Computed values

HSE06+D3(BJ) gives In5AlAs6 [Cm, monoclinic] a calculated Eg of 0.7 eV.